First-principles data

According to DFT-HSE06, the (11-20) surface of ScAuSi (space group P-6m2) (6.3 Å film) has a work function of 4.40 eV.
According to DFT-r2SCAN, the (100) surface of Sc5GeTe4 (space group I4/m) (4.6 Å film) has a work function of 3.53 eV.
At the DFT-r2SCAN level, a (10-10) slab of IrNi5 (space group #189) (7.5 Å slab) shows a work function of 4.37 eV.
At the DFT-PBEsol level, a (101) slab of Sc2BiO2 (space group #139) (3.5 Å slab) shows a work function of 3.73 eV.
According to BEEF-vdW, a thin film exposing the (010) face of BaAg (thickness ≈ 10 Å) has a work function of 2.77 eV.
At the DFT-HSE06 level, a (11-20) slab of Ti2V4W3 (space group #164) (8.7 Å slab) shows a work function of 4.84 eV.
At the DFT-PBEsol level, a (010) slab of Zr3S (space group #63) (10.0 Å slab) shows a work function of 4.06 eV.
According to DFT-r2SCAN, a two-dimensional crystal of PdZrWSe6 (remark: doubtful) has a work function of 5.65 eV.
At the DFT-PBEsol level, a (100) slab of In2Sn5 (space group #71) (8.5 Å slab) shows a work function of 4.06 eV.
According to DFT-PBEsol, a thin film exposing the (110) face of Fe2Ge (thickness ~11 Å, Co replacing the outermost Fe atoms) has a work function of 4.72 eV.
According to DFT-PBEsol, the (10-10) surface of ZrCoZn (space group P-62m) (5.9 Å film) has a work function of 3.81 eV.
According to DFT-r2SCAN, a (110) slab of Nb2WCrC2 (space group #99) (11.1 Å slab) has a work function of 4.48 eV.
According to DFT-r2SCAN, a (010) slab of Ta2Ti3C5 (space group #71) (4.4 Å slab) has a work function of 3.42 eV.
At the DFT (LDA) level, a thin film exposing the (11-20) face of PdAgSn2 (thickness ~10 Å, Bi replacing the outermost Sn atoms) shows a work function of 4.59 eV.
According to DFT-PBEsol, a (100) slab of Fe2PdNi (space group #139) (3.6 Å slab) has a work function of 4.60 eV.
At the DFT-r2SCAN level, a (100) slab of TaIr5 (space group #65) (7.7 Å slab) shows a work function of 5.12 eV.
At the DFT-r2SCAN level, the (001) surface of LaPdSn (space group Pnma) (4.0 Å film) shows a work function of 2.69 eV.
According to MS0, Sb_{Se} in a sheet of In2S2Se (dopant: Sb, 11.1%) has a work function of 6.08 eV.
According to r²SCAN+rVV10, a (100) slab of BaPd2P4 (space group #139) (3.4 Å slab) has a work function of 4.70 eV.
At the mBEEF level, a (101) slab of MoSi2-type Ti2Pd (8.8 Å slab) shows a work function of 3.26 eV.
According to SCAN+rVV10, the (110) surface of Zr4NiZn3 (space group P4/mmm) (11.5 Å film) has a work function of 4.14 eV.
According to DFT-PBEsol, the (010) surface of Sc6As5Se (space group C2/m) (17.2 Å film) has a work function of 4.05 eV.
At the DFT-PBEsol level, a (110) slab of Ti4CO (space group #109) (4.9 Å slab) shows a work function of 3.38 eV.
According to DFT-PBEsol, a (110) slab of alpha-zirconium monosilicide (space group #62) (6.6 Å slab) has a work function of 3.98 eV.